Calculated properties

r²SCAN predicts that the (114) face of Y$_3$Pd$_{12}$Bi (space group No. 123) (slab: large) has a carbon adsorption energy calculated with the r²SCAN functional of 2.04 eV.

r²SCAN gives the (110) surface of Co4Ga3Ge (space group Im-3m) (slab: large) a carbon adsorption energy calculated with the r²SCAN functional of 2.582 eV, an adsorption energy of CH$_3$ calculated with the r²SCAN functional of 0.80 eV and a r2SCAN adsorption energy of C relative to that of CH$_3$ of 1.78 eV.

r²SCAN gives HfMo2 (space group Fd-3m) a carbon adsorption energy calculated with the r²SCAN functional of 0.21 eV.

r²SCAN gives the (312) face of CaNi$_5$Si$_3$ (space group No. 62) (slab: large) a carbon adsorption energy calculated with the r²SCAN functional of 1.95 eV, an oxygen adsorption energy calculated with the r²SCAN functional of -1.28 eV and a r2SCAN-calculated ΔΔE_ads(C − O) of 3.23 eV.